α-cristobalite SiO2(101) with 4.9 single silanols per nm², reaction B-O-H* + InMe3 → B-O-InMe2* + CH4 (next cycle's ligand exchange; following O-H* + BCl3 → O-BCl2* + HCl and then O-BCl2* + H2O → O-BCl(OH)* + HCl and then O-BCl(OH)* + H2O → O-B(OH)2* + HCl; the grafted B is bonded to one O of the surface), 1.63 nm² cell / r2SCAN+rVV10 (remark: this method missed its lab check on barriers; other bonds change too) / reverse barrier (from the adsorbed products): 1.56 eV
bare hexagonal La2O3(0001), etch step COF2(g) → COF (on 1 La and 1 O) + F (on 3 La), with the surface's La-O formed (COF2 breaking its C-F bond), 1.20 nm² cell / rev-vdW-DF2//r2SCAN+rVV10 (remark: not checked against measurements; the path starts from an adduct; the saddle covers only a later part of the step; the saddle covers only part of the step) / reverse barrier: 0.64 eV
oxygen vacancy near the interface of silicon (001) with SiO2, 0.1 Å into the Si from interface 1, total charge +1, reaction: Si-H-Si → Si-Si + H on a nearby anion / HISS (remark: one path at one site in one model; more than one step, with one saddle converged; the products have a lower arrangement; not checked against measurements) / reverse barrier: 0.88 eV
otherwise uncovered AlN(10-10), reaction N2H4(g) + H* → N2H3* + H2(g) (exchange with a surface group; the molecule's H atom bonds to the surface group's H atom, and the rest of the molecule stays on the surface) at a surface Al atom, 1.23 nm² cell / rev-vdW-DF2//r2SCAN+rVV10 (remark: not checked against measurements; a higher saddle may lie on the way; the barrier may be largely the molecule's release from another site; the saddle covers only a later part of the step; the saddle covers only part of the step; the saddle may be that of another motion) / reverse barrier (from the adsorbed products): 0.04 eV